Simulation summary

hybrid DFT (HSE06) run on monoclinic In7As5Sb2 [#8], neutral v_Sb (site 1 of 2), 42-atom cell, chemical potentials of the pure elements (remark: doubtful: it includes the strain energy of another functional's geometry) finished: defect formation energy = 2.26 eV
rVV10 run on monoclinic PtSn2S5Se [#8], sheet, 1 monolayer (remark: doubtful) finished: E_vac − E_VBM = 6.33 eV
DFT (r2SCAN) run on cubic InNiPdY(110) surface [#216], thickness t = 7.0 Å finished: average nearest-neighbor distance = 2.712 Å, geometric slab thickness excluding atomic radii = 4.870 Å, minimum interatomic distance = 2.606 Å
MACE-MPA-0 (machine-learned potential) run on orthorhombic Mo5B3 [#69], C_B (10-fold site), 1/12 substitution finished: substitutional energy = 1.86 eV
SCAN run on PdFeCl4 [I-4] finished: maximum local spin moment = 3.671 μ_B
DFT (r2SCAN) run on La6Al2O [Fm-3m], neutral O vacancy, 36-atom cell finished: electronic density of states near the Fermi level (within about 0.4 eV) = 0.973 states/eV per atom
PET-OMat-S (machine-learned potential) run on triclinic WNbS4 [#1], neutral v_Nb, 36-atom cell, chemical potentials of the pure elements (remark: doubtful: it includes the strain energy of another functional's geometry) finished: defect formation energy = 6.72 eV
HISS run on tetragonal Al3Rh [#136], Ga_Al (2-fold site), 1/24 substitution finished: electronic density of states near the Fermi level (within about 0.4 eV) = 0.146 states/eV per atom
PBEsol+DMFT run on tetragonal Ni4CaAsP2 [#123], neutral P_As, 32-atom simulation cell finished: largest long-lived d-shell local moment in the paramagnetic state = 0.088 μ_B, maximum short-time (τ = 0) d-shell moment = 0.984 μ_B
rev-vdW-DF2+SOC run on rhombohedral CrCl3, sheet, 1 monolayer finished: conduction band minimum below the vacuum level = 4.99 eV
LDA+SOC run on trigonal BSe [#164] finished: reciprocal of the direction-averaged inverse hole effective mass = 0.597 m₀
DFT (PBEsol) run on orthorhombic AuScY2 [#44] finished: electronic density of states near the Fermi level (within about 0.2 eV) = 1.037 states/eV per atom, mean magnitude of the group velocity on the Fermi surface = 2.602 10⁵ m/s
TM run on tetragonal NiRhMg4(110) surface [#123], thickness t = 6.6 Å (remark: doubtful: it includes the strain energy of another functional's geometry) finished: surface energy per unit area = 1.49 J/m²
EAM (force field) run on tetragonal PdCo3Fe4(110) surface [#141], thickness t = 6.1 Å finished: surface energy per unit area = 1.70 J/m²
hybrid DFT (HSE06) run on CuAl2-type In2Ag, Ta_In, 1/16 substitution finished: substitutional energy = 2.41 eV
hybrid DFT (HSE06) run on hexagonal Zn3NiZr2(10-10) surface [#194], thickness t = 8.8 Å finished: work function Φ = 3.54 eV
DFT (r2SCAN) run on trigonal LuLi2KSb2 [#164], Hf_Lu, 1/4 substitution finished: net μ_spin per cell = 1 μ_B, maximum local spin moment = 0.489 μ_B
DFT (PBEsol) run on hexagonal SnZrHf(10-10) surface [#189], thickness t = 20.0 Å finished: electronic density of states near the Fermi level (within about 0.2 eV) = 0.768 states/eV per atom
HSE03 run on orthorhombic TaTi2Si6(001) surface [#21], thickness t = 19.6 Å finished: work function Φ = 3.83 eV
PET-OMat-S (machine-learned potential) run on orthorhombic NbSi2C3 [#44] finished: volume per atom = 11.7 Å3/atom
SOGGA run on tetragonal InPd2Ti2 [#127] finished: electronic density of states near the Fermi level (within about 0.2 eV) = 0.831 states/eV per atom
hybrid DFT (HSE06) run on PtNi3Cu2Al4 [P3m1], Ga substituting for Al (next to 3 Al, 2 Ni and 3 Pt), 1 in 16 finished: electronic density of states near the Fermi level (within about 0.4 eV) = 0.357 states/eV per atom
N12-SX run on tetragonal TaCo2LaBa2O8 [#123], neutral v_O (next to 1 Ta), 28-atom simulation cell finished: net μ_spin per cell = 6.001 μ_B, maximum local spin moment = 2.539 μ_B
hybrid DFT (HSE06) run on HfZrNb2Sn2 [I4mm], (100) surface, 6.0 Å film (remark: doubtful: it includes the strain energy of another functional's geometry) finished: surface energy per unit area = 2.13 J/m²